1. monoclinic ScHf$_2$Co$_4$Si$_4$ (space group #12), neutral Hf vacancy, 33-atom cell: r2SCAN density of states within about 0.4 eV of the Fermi energy 0.652 states/eV per atom
2. CuSO$_4$ (cupric sulfate), nanosheet: HSEsol theoretical occupied-unoccupied gap 3.368 eV, largest atomic spin magnetic moment 0.739 μ_B